Simulation summary

- Mg2RhTe3 in P63/mmc: r2SCAN G 20 GPa, E-modulus 54 GPa
- K$_{3}$Bi$_{2}$(AsO$_{4}$)$_{3}$ in C2/c, (110) surface plane: r2SCAN (remark: perhaps lowered by a distortion) surface formation energy 0.61 J m-2
- Ba4As2Br in R-3m, (10-110) surface: r2SCAN (remark: on (1 0 −1 10), N next to Ba, H to As and Ba) NH$_{3}$ dissociation barrier starting from the gas-phase molecule at the r2SCAN level 0.22 eV, NH$_{3}$ dissociation barrier relative to the adsorbed molecule at the r2SCAN level 0.87 eV, energy of the NH$_{3}$ dissociation transition state with the r2SCAN functional 0.22 eV
- CaTa$_{2}$O$_{6}$ (calcium metatantalate) in R3: r2SCAN magnetic moment per atom 0.00 μB per atom
- SrPb$_{2}$NdAlTi$_{3}$O$_{12}$ in C2/c: r2SCAN formation energy per atom -3.00 eV per atom
- Sr$_{2}$(AsO$_{4}$)Cl in P2$_{1}$/c: HSE06 HSE06 conduction-band complexity factor 1, HSE06 conduction-band effective mass in the light-mass direction 0.45 m_e, HSE06 electron effective mass along the heaviest direction 0.50 m_e, smallest HSE06-calculated vertical energy difference between the electron band and the next band near the CB edge 1.33 eV, assured electron complexity factor (HSE06) 1, assured HSE06 electron DOS effective mass 0.46 m_e
- (H$_{3}$O)Cd(HCl)Cl$_{2}$F in C2/m: r2SCAN+rVV10 G 8 GPa, E-modulus 20 GPa
- Ga$_{8}$Ti$_{7}$OsO$_{28}$ in P1: HSE06 mean atomic volume 12.6 Å3/atom
- GaZr$_{4}$Sn$_{3}$Te$_{2}$S$_{2}$ in P$\bar{4}$2m: r2SCAN mean atomic volume 21.9 Å3/atom
- Lu$_{5}$Ag$_{2}$Sb in I4/mcm, (310) surface plane: r2SCAN+rVV10 WF 3.47 eV
- Ca$_{5}$Ge$_{3}$O$_{11}$ in C2/m, sodium at the calcium position: r2SCAN, against HSE06's band edges depth of the defect's deepest level from the nearer band edge 1.49 eV, acceptor charge transition level referenced to the VBM 1.49 eV
- Pr$_{2}$Ti$_{2}$O$_{5}$S$_{2}$ in I4/mmm, (001) surface plane: r2SCAN (remark: 4f levels left out) ionisation energy 6.65 eV
- TaPt$_{2}$ in Cmcm, (001) surface plane: r2SCAN surface formation energy 1.96 J m-2
- Au2CuAl in Fm-3m: r2SCAN ρ$_{calc}$ 13.31 g/cm^3, decomposition energy (negative if stable) -2 meV/atom, atomization energy per atom 3.84 eV per atom, Fermi-level density of states 0.25 per eV per atom
- LaPt$_{12}$ in I4/mmm: r2SCAN formation energy per atom -0.29 eV per atom
- Rh$_{2}$In$_{3}$ in P$\bar{3}$m1: PBEsol formation energy per atom -0.37 eV per atom